Simulation summary

With r2SCAN+rVV10, we obtain for SiTe (silicon monotelluride) (No. 36) (starting from the P21 structure) a B0 of 28 GPa.